Computed values

The reaction H(g) + CH3* → CH4(g) (abstraction by a radical) at a surface C atom on (110) surface of diamond covered with hydrogen except at the reaction site (H bonded to a neighbouring C, A = 1.07 nm² per cell) was studied in transition-state theory on ωB97M-V//r²SCAN+rVV10 with a CCSD(T) cluster correction (remark: r2SCAN+rVV10 missed its lab check on barriers), where its log10 of the rate of crossing the barrier in s⁻¹ (from the gas at 1 Torr, per free site, 700 °C) equals -0.4, its log10 of the rate of crossing the barrier in s⁻¹ (from the gas at 1 Torr, per free site, 900 °C) equals 0.6 and its log10 of the rate of crossing the barrier in s⁻¹ (from the gas at 1 Torr, per free site, 1100 °C) equals 1.3. Within hybrid DFT (HSE06), a S atom occupying an As lattice site (S_As) in zinc blende gallium arsenide (lowest-energy structure taken separately for each charge) is found to have a change in formation energy at a hydrostatic volume change of -1.5% (charge +1, Fermi level at the valence band top) of -14 meV, a change in formation energy at a hydrostatic volume change of +1.5% (charge +1, Fermi level at the valence band top) of 13 meV, a change in formation energy at -2% biaxial strain in the (001) plane (charge +1, Fermi level at the valence band top) of 53 meV, a change in formation energy at +2% biaxial strain in the (001) plane (charge +1, Fermi level at the valence band top) of 154 meV, a change in formation energy at -1% strain under uniaxial stress along [110] (charge +1, Fermi level at the valence band top) of 53 meV and a change in formation energy at +1% strain under uniaxial stress along [110] (charge +1, Fermi level at the valence band top) of 38 meV. Within rev-vdW-DF2, the band of the C-N stretch of NH bonded to C and Si (mixed with the rock of CH3 bonded to C; Si-N stretch of NH bonded to C and Si; one mode per cell) at the reacting site before the step O-SiH2(NHtBu)* + H2O → O-SiH2(OH)* + tBuNH2 (earlier: SiH2(NHtBu)2 binds at O-H and loses NHtBu as tBuNH2) on InGaZnO4 (amorphous, surface OH: 6.9 nm⁻²) (cell covering 1.2 square nanometres) (remark: such values missed their lab check in r2SCAN+rVV10; one small patch, and a learned potential made the glass) is found to have a harmonic wavenumber of 977 cm-1. A surface Hf atom (bonded to 6 O, and to F of the adsorbate; 0.9 Å below the adsorbate-free surface's top heavy atom) beside intact adsorbed ClF3 on bare, unpassivated (-111) surface of the monoclinic polymorph of HfO2 (at a coverage of 0.76/nm²) was studied in HSE06 ΔSCF on r²SCAN+rVV10 geometries (remark: its lab check passed, but had no case like this; at best metastable, as a reacted form is lower; less sure for a transition metal in a compound), where its core-level Hf 4f7/2 binding-energy shift (relative to the substrate's own line) equals -0.02 eV. An interstitial P atom (P_i) in 3C-silicon carbide (F-43m, No. 216) (defect charge +1, concentration 1e20 cm⁻³, carrier-phonon scattering not included) was studied in r²SCAN + T-matrix and Boltzmann transport (remark: this method missed its lab check on dopants that give free carriers; the defect's scattering is probably a little low), where its mean phonon-defect scattering rate from the force-constant change alone (2 THz) equals 0.80 ns⁻¹, its mean phonon-defect scattering rate from the force-constant change alone (3 THz) equals 5.4 ns⁻¹, its mean phonon-defect scattering rate from the force-constant change alone (4 THz) equals 28 ns⁻¹, its mean phonon-defect scattering rate from the force-constant change alone (6 THz) equals 210 ns⁻¹, its mean phonon-defect scattering rate from the force-constant change alone (8 THz) equals 200 ns⁻¹ and its mean phonon-defect scattering rate from the force-constant change alone (12 THz) equals 130 ns⁻¹. Ru(C6H6)(chd) adsorbed on Al/Ru-terminated RuAl(110) (chd: 1,3-cyclohexadiene) was studied in detailed balance with unit sticking on rev-vdW-DF2 (remark: this method missed its lab check on binding energies), where its log10 of the desorption rate constant in s⁻¹ (200 °C) equals 5.9, its log10 of the desorption rate constant in s⁻¹ (300 °C) equals 7.9 and its log10 of the desorption rate constant in s⁻¹ (400 °C) equals 9.2. Within G0W0@ωB97X-D3(BJ)//ωB97X-D3(BJ), gaseous Zn(CH2Ph)Cl (name: (benzyl)chlorozinc) (remark: not checked against measurements) is found to have a binding energy of occupied level 14 (counted from the highest, with levels of like energy grouped) of 17.6 eV, a binding energy of occupied level 15 (counted from the highest, with levels of like energy grouped) of 17.7 eV, a binding energy of occupied level 16 (counted from the highest, with levels of like energy grouped) of 19.1 eV, a binding energy of occupied level 17 (counted from the highest, with levels of like energy grouped) of 19.8 eV, a binding energy of occupied level 18 (counted from the highest, with levels of like energy grouped) of 21.8 eV and a binding energy of occupied level 19 (counted from the highest, with levels of like energy grouped) of 23.6 eV. A Si atom (in Cl3Si; bonded to 3 Cl, and to Si of the surface) of reacted SiCl4 (split into Cl3Si (on Si) and Cl (on Si)) on clean Si(111) 2×2, adatom/rest-atom reconstructed (at a coverage of 0.65/nm²) was studied in HSE06 ΔSCF on r²SCAN+rVV10 geometries (remark: not checked against measurements; the real surface's full reconstruction is left out; other products may be lower), where its core-level Si 2p3/2 binding-energy shift (relative to Si bonded to 4 Cl in gaseous SiCl4) equals -2.94 eV. Within optB88-vdW//rev-vdW-DF2, the reaction AlI3* → AlI2* + I* on Al-terminated θ-CuAl2(001) precovered with 1.1 iPr-amd per nm² (1.83 nm² cell, iPr-amd: N,N'-diisopropylacetamidinate) (remark: the same calculation in rev-vdW-DF2 missed its lab check on clean surfaces' barriers; the surface itself rearranges; the layer rearranges into a higher form than its reference, and a lower one may exist) is found to have an activation barrier from the adsorbed reactant of 0.25 eV and an energy of the transition state relative to the gas-phase reactant of -2.36 eV. Within HISS, an As dangling bond (backed by two Ga) with Se in place of the As near the interface of Al2O3 on As-terminated GaAs(001) (0.7 Å into the GaAs from interface 1, the upper As-terminated (001) face of GaAs against Al2O3) (remark: one site in one model; shallow levels aren't counted; the carrier is trapped on other atoms nearby) is found to have a stable charge with the Fermi level at the VBM of GaAs of 2 e and a stable charge with the Fermi level at the CBM of GaAs of 0.00 e. Within rev-vdW-DF2//r²SCAN+rVV10, the etch reaction LaCl3(s) + 2 NMe3(g) → LaCl3(NMe3)2(g) of LaCl3 in its bulk form (P63/m) (remark: only r2SCAN+rVV10 has a lab check's verdict) is found to have an overall reaction energy per atom removed of 0.67 eV. The band of the bend of OH bonded to Hf and two La (the 3rd highest in wavenumber of 4 such; one mode per cell) at the reacting site after the step O-HfCl3* + H2O → O-HfCl2(OH)* + HCl (earlier: HfCl4 binds at O-H and loses Cl as HCl) on hydroxylated (0001) surface of hexagonal La2O3 with 10.0 OH groups per square nanometer (cell covering 1.2 square nanometres) was studied in rev-vdW-DF2 (remark: such values missed their lab check in r2SCAN+rVV10; one of several forms of this termination; the product may have lower forms; less sure, as it couples to atoms that were held), where its harmonic wavenumber equals 759 cm-1. Within r²SCAN+rVV10 + harmonic transition-state theory on rescaled r²SCAN geometries and vibrations, F diffusing interstitially in titanium aluminum carbide (Ti2AlC) (P63/mmc, No. 194) (fast-diffusion direction, parallel to the (001) plane) (remark: not checked against measurements; one saddle of the network is mostly a move of host atoms, with an assumed prefactor) is found to have a log10 of the diffusivity in m²/s (100 °C) of -19.7, a log10 of the diffusivity in m²/s (400 °C) of -13.7, a log10 of the diffusivity in m²/s (800 °C) of -10.9, an activation energy of diffusion (Arrhenius slope at 400 °C) of 1.00 eV and a log10 of the diffusion prefactor D0 in m²/s (400 °C) of -6.3. Within DFT (r2SCAN), an O atom (bonded to 4 Zn; 3.37 Å from the defect) at an O vacancy (charge 0; the missing O was bonded to 1 Ga and 3 Zn; nearest metals Zn at 1.5 Å, Zn at 1.6 Å, Zn at 1.9 Å, Ga at 1.9 Å and Zn at 3.7 Å) in a-Ga-Zn-O (cation ratio Ga:Zn = 1:1) (remark: such values missed their lab check; a learned potential made the glass) is found to have a quadrupole coupling C_Q of ¹⁷O of -1.97 MHz and a field-gradient asymmetry η of 0.85. Pca2₁ HfO2 with La on 6.25% and W on 3.12% of the cation sites (zero external stress, one Hf29La2WO64 SQS supercell, one domain, index 1 for the long axis and 3 for the polar axis, pointing along P relative to fluorite) was studied in DFT-PBEsol (remark: not checked against measurements), where its elastic constant C11 equals 340 GPa, its elastic constant C22 equals 375 GPa, its elastic constant C33 equals 363 GPa, its elastic constant C23 equals 129 GPa, its elastic constant C13 equals 109 GPa and its elastic constant C12 equals 138 GPa. An O atom (bonded to 3 In and 1 Ga; 3.42 Å from the defect) at interstitial H (charge +1; as a hydroxyl; nearest metals Zn at 2.2 Å, In at 2.4 Å, In at 2.6 Å, Ga at 2.6 Å and In at 2.9 Å) in In-Ga-Zn oxide (amorphous, 3:1:1 metal atomic ratio) was studied in HSE06 on r²SCAN geometries (remark: such values missed their lab check; a learned potential made the glass), where its quadrupole coupling C_Q of ¹⁷O equals -2.82 MHz. bond cleavage in adsorbed SiBrI yielding SiBr* + I* on the Mo/Si termination of tetragonal MoSi2(110) was studied in rev-vdW-DF2 (remark: not checked against measurements), where its reaction energy (each species adsorbed separately) equals -0.09 eV. Within RPBE//r²SCAN+rVV10, the reaction O-AlMe(OiPr)* + H2O → O-Al(OH)(OiPr)* + CH4 (co-reactant's ligand exchange; following O-H* + AlMe2(OiPr) → O-AlMe(OiPr)* + CH4; the grafted Al is bonded to one O and one OH of the surface) on amorphous Ta2O5 with 4.7×10¹⁴ OH/cm² (cell cross-section 1.27 nm² parallel to the surface) (remark: r2SCAN+rVV10 missed its lab check on barriers; one patch of a glass that a learned potential made) is found to have an activation barrier (from the adsorbed state) of 0.85 eV, a transition-state energy (relative to the separated reactants) of 0.56 eV and a reverse barrier (from an intermediate) of 1.72 eV. Within hybrid DFT (HSE06), a Fe atom occupying a Ta lattice site (Fe_Ta) in ferroelectric lithium tantalate (using elemental reference phases for the atomic chemical potentials) (remark: a hybrid suits this metal reservoir poorly; not checked against measurements) is found to have a formation energy with Fermi level at valence band top (charge -3) of 15.99 eV. Within HSE06+D3(BJ), V_O+H near the a-Al2O3/SnO(001) interface (depth in a-Al2O3 = 1.1 Å, relative to interface 1) (remark: one site in one model; one charge is only metastable; a nearby site is lower; a lower state of another sort isn't counted; this method missed its lab check) is found to have a transition level above valence band of SnO (+1/0) of 1.35 eV and a transition level above valence band of SnO (+1/-1) of 0.92 eV. Within G0W0@ωB97X-D3(BJ)//ωB97X-D3(BJ), gaseous Cp (name: cyclopentadienyl radical) (remark: not checked against measurements) is found to have a binding energy of occupied level 13 (counted from the highest, with levels of like energy grouped) of 26.9 eV. Within harmonic transition-state theory on r²SCAN+rVV10//rev-vdW-DF2, the reaction Ru(hfac)2(CO)2* → Ru(CF3C(O)CC(CF3)O)(hfac)(CO)2* + H* on Ru(0001) precovered with 15.7 Zn per nm² (1.59 nm² cell, hfac: hexafluoroacetylacetonate) (remark: the same calculation in rev-vdW-DF2 missed its lab check on clean surfaces' barriers; the barrier may be too high, as the path starts above the reactants' lowest state; may be too fast, as any rise to the separated fragments isn't counted) is found to have a log10 of the forward rate constant in s⁻¹ (200 °C) of -8.8, a log10 of the forward rate constant in s⁻¹ (300 °C) of -5.1, a log10 of the forward rate constant in s⁻¹ (400 °C) of -2.4 and a log10 of the reaction probability per collision from the gas (300 °C) of -18.4. Within rev-vdW-DF2, a lone In adatom on W-terminated WC(0001) with nothing else adsorbed (remark: the same calculation in r2SCAN+rVV10 missed its lab check on barriers) is found to have a hopping diffusion barrier in the easiest direction of 0.051 eV. An O atom (bonded to 3 Ga; 2.99 Å from the defect) at interstitial H (charge -1; as a hydroxyl; nearest metals Ga at 2.4 Å, Ga at 2.6 Å, Ga at 2.6 Å, Ga at 2.7 Å and Ga at 2.8 Å) in Ga2O3 in the amorphous state was studied in LAK on r²SCAN geometries (remark: such values missed their lab check; a learned potential made the glass; metals trap two of the electrons; includes a lasting rearrangement of the glass), where its quadrupole coupling C_Q of ¹⁷O equals 5.43 MHz. The band of the symmetric C-H stretch of CH3 bonded to Si (3 modes per cell) at the reacting site after the step O-H* + SiMe3(NMe2) → O-SiMe3* + HNMe2 on Si0.5Ge0.5(100) surface with OH on the dimer Si and H on the dimer Ge, in a zigzag pattern along each row (cell covering 1.2 square nanometres) was studied in rev-vdW-DF2 (remark: not checked against measurements; one random arrangement of the alloy; the product may have lower forms), where its infrared intensity (per cell, field normal to the surface) equals 3.2 km/mol. interstitial H in amorphous In2O3 (in cells of 150 atoms) (150-atom sample no. 3, Fermi level at the conduction band minimum, against ½H2) was studied in HISS (remark: a learned potential made the glass; the activation energy is too high, to judge by measurements on In-Ga-Zn oxides), where its lowest formation energy plus long-range migration barrier (charge +1) equals 0.04 eV. Within r²SCAN + one-dimensional multiphonon theory with HSE06 coupling, a Cl atom occupying an O lattice site (Cl_O) in m-zirconium dioxide (at the O site with 3 Zr neighbors (average distance 2.09 Å), spin moment 1 μB in the +2 charge state and 0 μB in the +1 charge state) (remark: one charge is never the lowest (negative U); one charge would lose its carrier to a band; the host also self-traps holes; from an extrapolated curve; such values missed their lab check badly, and real capture can be far faster) is found to have a direct multiphonon capture cross-section at 300 K (hole capture at charge +1) of 2.6e-22 cm². Within DFT-PBEsol, interstitial vanadium (V, which isn't a vacancy) in cubic Y2O3 (Ia-3) (in the lowest form on its migration path) (remark: the supercell may bias an open shell's anisotropy; not checked against measurements) is found to have a lowest principal value of the elastic dipole (positive if it expands the crystal) (charge +2, Fermi level at the valence band top) of 4.5 eV, a middle principal value of the elastic dipole (positive if it expands the crystal) (charge +2, Fermi level at the valence band top) of 4.5 eV and a highest principal value of the elastic dipole (positive if it expands the crystal) (charge +2, Fermi level at the valence band top) of 11.7 eV. Within ωB97M-V/SMD//B3LYP-D4, the aqueous cleavage of the Si-O bond of SiF3-OSn(OH)3 (a cluster model of a silicate of Sn) by HF (3 further explicit waters, etchant at 1 mol/L, associative path) (remark: this method missed its lab check; the metal has fewer neighbors than in many solids, so may react far more easily than its film; the metal may hold too few waters; forms with a further bridge, which can be much lower, were left out) is found to have a gas-phase electronic part of the Gibbs energy barrier at 25 °C of 31.4 kJ/mol, a continuum solvation part of the Gibbs energy barrier at 25 °C of 0.4 kJ/mol, a zero-point part of the Gibbs energy barrier at 25 °C of -2.6 kJ/mol, a thermal enthalpy part of the Gibbs energy barrier at 25 °C of 0.2 kJ/mol and an entropic (-TΔS) part of the Gibbs energy barrier at 25 °C of -1.8 kJ/mol. Within DFT (r2SCAN), layered hexagonal (held flat) ZnO with Ca on 41.7% of the cation sites (stress-free, one quasi-random Zn28Ca20O48 cell) (remark: not checked against measurements) is found to have a lattice constant a of 3.647 Å and a lattice constant c of 4.636 Å. 2H-MoS2 (P63/mmc) with P on 1.56% of the S sites (5.8×10²⁰ cm⁻³) (bulk layered crystal, periodic array of neutral dopants, at the undoped r2SCAN+rVV10 lattice, no spin-orbit coupling) was studied in TASK on r²SCAN+rVV10 geometries (remark: the same calculation in HSE06 missed its lab check), where its optical effective mass (undoped host with as many holes in rigid bands) equals 0.811 m_e and its unscreened plasma energy (undoped host with as many holes in rigid bands) equals 0.990 eV. Within HSE06-D3(BJ)//r²SCAN+rVV10 with a ωB97M-V cluster correction, the reaction N-Ta(NMe2)4* + NH3 + NH3 → N-Ta(NH2)(NMe2)3* + HNMe2 + NH3 (co-reactant's ligand exchange; following N-H* + Ta(NMe2)5 → N-Ta(NMe2)4* + HNMe2; the grafted Ta is bonded to one NH of the surface) on β-Si3N4(0001) slab with 6.0 NH2 and 6.0 NH surface sites per nm² (calculated in a cell of 1.50 square nanometers) (remark: r2SCAN+rVV10 missed its lab check on barriers) is found to have an activation barrier (from the adsorbed state) of 0.98 eV, a transition-state energy (relative to the separated reactants) of 0.55 eV, a reverse barrier (from the adsorbed products) of 1.31 eV and an overall barrier (largest rise from any state to a later one, desorption included) of 0.98 eV.